* gallium(III) antimonide-I, +1.2% shear, axes [001] and [110]: HISS calculated energy band gap 1.10 eV; vs experiment: unstrained GaSb (sphalerite, F-43m): band gap = 0.72 eV (at Γ)
* YCd2AsO6 [No. 146]: DFT (PBEsol) formation energy from the elements -1.83 eV/atom